At the B3LYP-D4/C-PCM with no outer waters level, aqueous [Fe(C5H11NO2S)(OH)(H2O)4]²⁺ (octahedral, sextet, ligand bound by 1 carboxyl O, protonated at amine N; ligand, in any protonation state: L-methioninate) shows a bond distance between the iron centre and the carboxyl O donor atom of 2.052 Å, an iron–hydroxide bond length of 1.835 Å, a shortest iron–water bond length of 2.077 Å and a longest Fe–O(H2O) bond of 2.130 Å.

According to LAK on r²SCAN geometries, the 18 Zn atoms in amorphous oxide with a metal composition of In:Ga:Zn = 1:2:1 (undefected host, quenched structure no. 7) (remark: such values missed their lab check; a learned potential made the glass) has a mean absolute C_Q(⁶⁷Zn) (all sites) of 22.0 MHz and a mean abs(C_Q) of ⁶⁷Zn (15 sites, Zn–O CN = 4) of 22.1 MHz.

According to binary-encounter-Bethe (BEB) theory on G0W0 levels//ωB97X-D3(BJ), gaseous AlMe3(NMe3) (name: trimethyl(trimethylamine)aluminium) (remark: not checked against measurements) has a total electron-impact ionization cross section Q_ion(10 eV) of 0.294 Å², a total electron-impact ionization cross section Q_ion(12 eV) of 1.17 Å², a total electron-impact ionization cross section Q_ion(15 eV) of 3.79 Å², a total electron-impact ionization cross section Q_ion(20 eV) of 9.50 Å², a total electron-impact ionization cross section Q_ion(30 eV) of 17.7 Å² and a total electron-impact ionization cross section Q_ion(50 eV) of 23.9 Å².

At the RPBE on r²SCAN geometries level, Ir_Si in nickel disilicide (Fm-3m) (remark: not checked against measurements; may not be converged with the cell's size) shows a solution energy of Ir relative to bulk Ir and bulk Si of -0.43 eV.

At the optB88-vdW//rev-vdW-DF2 level, the reaction TaBr5(g) + 5/3 (CH3)3CNH2(g) → TaN(s) + 5/3 CH3C(CH2)CH3(g) + 1/3 N2(g) + 5 HBr(g) (remark: this method missed its lab check, putting depositions too far uphill) shows a reaction energy (electronic) of 4.01 eV, a free energy change of the reaction at 200 °C, 1 bar of each gas of 0.43 eV, a free energy change of the reaction at 300 °C, 1 bar of each gas of -0.16 eV and a free energy change of the reaction at 400 °C, 1 bar of each gas of -0.76 eV.

At the r²SCAN+rVV10 level, initially bare Si(111), with adatoms and rest atoms (2×2), after adsorbing 3.9 HCl per nm² (1.53 nm² cell) (remark: a rebuilt layer, which a real surface needn't reach; this method missed its lab check on level shifts) shows a valence band edge of the top half of the slab, referenced to the vacuum level of -5.46 eV and a CBM of the slab's upper half vs. vacuum of -4.20 eV.

At the HSE06 ΔSCF on r²SCAN+rVV10 geometries level, a C atom (bonded to H, 2 C and Hf; one of 5 alike) of intact adsorbed HfCp(NMe2)3 on hydroxylated m-HfO2(-111) with terminal and bridging OH coverages of 2.3 and 2.3 nm⁻² (0.76 nm⁻² coverage) (remark: not checked against measurements) shows a carbon 1s core-electron binding energy shift (ΔCEBE) relative to C bonded to H, 2 C and Hf in tris(dimethylamino)cyclopentadienyl hafnium vapor of 0.04 eV.

At the DFT (PBEsol) level, amorphous Ti48B12N40 (melt-quenched) (remark: some light atoms bonded to each other; a learned potential made the glass) shows a typical distance from B to the nearest atom of the same element of 1.76 Å, a typical interatomic distance from boron to the closest nitrogen of 1.89 Å, a typical interatomic distance from boron to the closest titanium of 2.26 Å, a typical distance from N to the nearest atom of the same element of 2.67 Å, a typical interatomic distance from nitrogen to the closest titanium of 1.99 Å and a typical distance from Ti to the nearest atom of the same element of 2.75 Å.

According to HSE06 on r²SCAN geometries, an O atom (bonded to 1 In and 2 Ga; 2.93 Å from the defect) at an O vacancy holding two H (charge 0; as two H on metals; the missing O was bonded to 2 Ga; nearest metals Ga at 1.7 Å, Ga at 1.9 Å, Ga at 2.6 Å, In at 3.4 Å and In at 3.5 Å) in amorphous InGaO_x (In/Ga = 1/2) (remark: such values missed their lab check; a learned potential made the glass; includes a lasting rearrangement of the glass) has a ¹⁷O NMR quadrupolar coupling parameter C_Q of 5.39 MHz.

At the PBEsol on HSE06 geometries level, the (Cd_Ga + Vac_P) complex in gallium phosphide (charge +1, spin 1/2, about Cs symmetry, nucleus: Cd with 3 P at 2.49 Å, part of the defect, 3.96 Å from the atom with the most spin) (remark: this charge is never the stable one) shows a spin-up minus spin-down electron count in the atom's Voronoi cell of 0.123 electrons.

At the HSE06 on r²SCAN geometries level, InAlP2 (P-4m2) with Se on 6.25% of the P sites (1.4×10²¹ cm⁻³) (ordered alloy, periodic array of neutral dopants, at the undoped r2SCAN lattice, no spin-orbit coupling) (remark: this method missed its lab check) shows a calculated Δ(EC − EV) on doping for the host-like band edges of -0.026 eV.

At the r²SCAN + T-matrix and Boltzmann transport level, Cr_Al in aluminum nitride (neutral defect with 3 unpaired electrons, concentration 1 × 10²⁰ cm⁻³) (remark: this method missed its lab check; leaves out scattering by the defect's spin or reorientation) shows a mean phonon relaxation rate due to defect scattering at 2 THz of 2.1 ns⁻¹, a mean phonon relaxation rate due to defect scattering at 3 THz of 19 ns⁻¹, a mean phonon relaxation rate due to defect scattering at 4 THz of 130 ns⁻¹, a mean phonon relaxation rate due to defect scattering at 6 THz of 160 ns⁻¹, a mean phonon relaxation rate due to defect scattering at 8 THz of 82 ns⁻¹ and a mean phonon relaxation rate due to defect scattering at 12 THz of 64 ns⁻¹.

According to rev-vdW-DF2, a bilayer of α-In2Se3-type Al2Te3 (fourfold side down) midway between AbBcA BaAcB and AbBcA CbBaC stacking (sites lettered from the bottom, anions in capitals) (remark: not checked against measurements; rough, as the gap is nearly or fully closed; sensitive to the choice of valence shells) has an energy relative to AbBcA BaAcB stacking of 20.71 meV per unit cell and a vertical distance between the nearest atomic planes of adjacent layers of 3.572 Å.

At the HSE06 hybrid DFT level, the (C_i + H_i) complex in 4H-silicon carbide (total magnetic moment 1 μB for q = 0 and 0 μB for q = -1, metastable configuration at q = -1) (remark: such values missed their lab check) shows a relaxation energy in charge state 0, from the equilibrium geometry of charge state -1 of 0.35 eV, a Huang–Rhys S of the final charge state 0 after a vertical transition at the geometry of charge state -1 of 4.1, an accepting-mode phonon energy ħΩ for charge state 0, along the 0/-1 configuration coordinate of 77 meV, a relaxation energy in charge state -1, from the equilibrium geometry of charge state 0 of 0.33 eV, a Huang–Rhys S of the final charge state -1 after a vertical transition at the geometry of charge state 0 of 3.9 and an accepting-mode phonon energy ħΩ for charge state -1, along the 0/-1 configuration coordinate of 76 meV.

At the DFT (PBEsol) level, anatase TiO2 with 1 Er for Ti and 1 Ta for Ti in 16 formula units (lowest arrangement found, stress-free, space group P1, the ideal anatase cell's axes a ≤ b, single domain at 0 K and fixed strain) (remark: the same calculation in r2SCAN+rVV10 missed its lab check; the cell is polar, so this may be a frozen ferroelectric's response) shows an effective k value along b over ±1 MV/cm of 69.1, a P_ind along b (E = 1 MV/cm, stiffer sense) of 5.98 μC/cm2, a stored energy density ∫E dP from 0 to 1 MV/cm along b, on the stiffer side of the P–E curve of 2.94 J/cm³, a b-axis polarisation at 1 MV/cm relative to zero field (softer sense) of 6.07 μC/cm2 and an energy storage density at 1 MV/cm along b, in the softer direction of 2.99 J/cm³.

At the PBEsol ΔSCF on r²SCAN+rVV10 geometries level, an In atom (in C2H6In; bonded to 2 C, and to O and F of the surface) of reacted InMe3 (split into C2H6In (on F and O) and CH3 (on Zn)) on fluorinated wurtzite ZnO(10-10), with 11.9 F per nm² (coverage 0.75 per nm²) (remark: its lab check passed, but had no case like this; the surface is metastable, as it has a lower form; its calibration, in a metal, may not carry over; other products may be lower) shows an In 3d5/2 BE (vs. E_vac of the adsorbate-free surface, one-point calibration to experiment) of 451.12 eV.